Simulation summary

Task: estimate the HSE06 on r²SCAN geometries result for an O atom (bonded to 2 In, 1 Ga and 1 Zn; 3.39 Å from the defect) at an O vacancy holding one H (charge +1; as H on metal; the missing O was bonded to 2 In and 1 Ga; nearest metals In at 2.0 Å, In at 2.2 Å, Ga at 2.9 Å, Ga at 3.1 Å and Zn at 3.2 Å) in low-density amorphous InGaZnO4 (5.53 g/cm³) (remark: such values missed their lab check; a learned potential made the glass).
Answer: C_Q(¹⁷O) 3.18 MHz

Task: estimate the rev-vdW-DF2//r²SCAN+rVV10 result for the removal of one surface atom as Ni(g) on Cl/NiAl(110) with 13.0 Cl atoms nm⁻² adsorbed on the originally clean surface (0.92 nm² slab cell) (remark: not checked against measurements; a rebuilt layer, which a real surface needn't reach; an upper bound; r2SCAN+rVV10's magnetism here may be an artefact).
Answer: removal energy at the easiest site found, with any ligands taken from the surface 5.18 eV

Q: What does ωB97M-V//ωB97X-D3(BJ) give for the gas-phase dissociative electron attachment e⁻ + MgCpBr → MgCp + Br⁻ (remark: not checked against measurements)?
A: The thermochemical reaction threshold ΔE(0 K) is 1.07 eV.

Task: estimate the G0W0 from r²SCAN + r²SCAN relaxation energies result for substitutional tungsten on the germanium site in zinc-blende GeSi (F-43m, cubic) (remark: spin-orbit coupling matters here, and is left out; less sure for a partly filled d or f shell; a charge may not be stable; not converged with the cell's size; not checked against measurements).
Answer: (1−/2−) CTL above the VBM 1.16 eV

Q: What does LAK on r²SCAN geometries give for an O atom (bonded to 3 In and 1 Ga at 1.84 to 2.37 Å) in amorphous In-Ga oxide (In:Ga = 2:1) (defect-free, quenched sample 1) (remark: such values missed their lab check; a learned potential made the glass)?
A: The C_Q(¹⁷O) is -3.30 MHz.

Task: estimate the RPBE//rev-vdW-DF2 result for BHOC(CF3)(CHC(CF3)(O))(a) → BOC(CF3)(CHC(CF3)(O))(a) + H(a) on iridium(211).
Answer: Ea from the adsorbed reactant 0.33 eV

Q: What does HSE06 give for substitutional nickel on the tungsten site in 2H-tungsten diselenide (remark: this method missed its lab check on levels)?
A: The ZPL position for electron capture by a center of charge 0 is 0.84 eV, the relaxation energy for electron capture in charge state 0 is 0.06 eV, the peak photon energy emitted if electron capture by the 0 charge state is radiative is 0.77 eV and the emission FWHM at 300 K for electron capture in charge state 0 is 0.13 eV.

Q: What does harmonic transition-state theory on rev-vdW-DF2 give for the reaction cyclo[C(CHCH3)CHCH(O)CHCH]* + O* → cyclo[C(CCH3)CHCH(O)CHCH]* + OH* on Ru(10-11) (remark: this method missed its lab check on barriers; a lower path, on which other bonds change too, may exist)?
A: The log10 of the forward rate constant in s⁻¹ at 200 °C, per site at unit coverages is -0.6, the log10 of the forward rate constant in s⁻¹ at 300 °C, per site at unit coverages is 1.8, the log10 of the forward rate constant in s⁻¹ at 400 °C, per site at unit coverages is 3.5 and the 300 °C reverse rate constant per site at unit coverages, log10(k/s⁻¹) is 4.3.

Task: estimate the LAK on r²SCAN geometries result for an In atom (bonded to 6 O; 3.93 Å from the defect) at an O vacancy (charge +2; the missing O was bonded to 2 In, 1 Ga and 1 Zn; nearest metals Zn at 2.0 Å, In at 2.2 Å, Ga at 2.3 Å, In at 2.6 Å and Zn at 3.1 Å) in amorphous In-Ga-Zn-O (In:Ga:Zn = 4:2:3) (remark: such values missed their lab check, which had only other elements; a learned potential made the glass).
Answer: ¹¹⁵In quadrupolar coupling constant C_Q -178 MHz

Task: estimate the r²SCAN on r²SCAN+rVV10 geometries result for a W atom (bonded to 6 Cl) of gaseous tungsten hexachloride (WCl6) (isolated-molecule calculation).
Answer: W Bader charge (ground state) 2.50 e and Bader charge of W with the core hole (hole charge included) 2.13 e

Task: estimate the r²SCAN+rVV10 result for an unsupported (100) slab of rutile TiO2 (space group P42/mnm) containing 6 cation layers (pristine surfaces, ε_biaxial = -2%) (remark: not checked against measurements).
Answer: layer-averaged bond length for cation layer 1 (layer 1 outermost, both faces averaged) 1.879 Å, layer-averaged bond length for cation layer 2 (layer 1 outermost, both faces averaged) 1.931 Å and layer-averaged bond length for cation layer 3 (layer 1 outermost, both faces averaged) 1.940 Å

Q: What does r2SCAN give for cleavage through a sheet of V on Cu sites in the (111) plane of Cu (Fm-3m) (4.52 V per nm² or 1 per 4 primitive cells of the plane, neutral cell, cut between atomic planes 2.06 Å apart)?
A: The maximum local magnetic moment at a rigid opening of 0.25 Å is 2.04 μ_B, the maximum local magnetic moment at a rigid opening of 0.45 Å is 2.07 μ_B, the maximum local magnetic moment at a rigid opening of 0.5 Å is 2.08 μ_B, the maximum local magnetic moment at a rigid opening of 0.65 Å is 2.10 μ_B, the maximum local magnetic moment at a rigid opening of 0.9 Å is 2.12 μ_B and the maximum local magnetic moment at a rigid opening of 1.4 Å is 2.13 μ_B.